DFT results

PBEsol predicts that anatase TiO2 (I41/amd) (+2% biaxial strain in the (001) plane) has a lattice constant a of 3.849 Å, a c lattice constant of 9.298 Å, a ρ of 3.851 g cm⁻³, a mean nearest-neighbour (NN) spacing of 1.958 Å, a minimum first-shell distance around Ti of 1.958 Å and a maximum first-shell Ti–neighbour separation r<sub>max</sub> of 1.963 Å. Measurements on unstrained TiO2 (anatase, I41/amd) find a = 3.78, c = 9.52 Å and a density of 3.9 g/cm³ (theoretical density).
BEEF-vdW predicts that Ag2 Co1 Ru2 (R3m) (spin-parallel state) has a cell volume per atom of 15.1 Å³ per atom.
PET-MAD-S 1.6 (machine-learned potential) gives Cs5 F4 H1 (C2/m) a minimum optical phonon frequency ω<sub>min</sub> at the Γ point (imaginary modes negative) of 42.02 cm-1.
PET-OMat-S (machine-learned potential) predicts that RhNi2Sn (P4/mmm) has a VRH shear modulus G of 68.15 GPa, an E<sub>Hill</sub> of 180.7 GPa, an elastic stiffness constant C<sub>11</sub> of 236.1 GPa, an elastic stiffness constant C<sub>12</sub> of 166.6 GPa, an elastic stiffness constant C<sub>13</sub> of 132.0 GPa and an elastic stiffness constant C<sub>33</sub> of 230.2 GPa.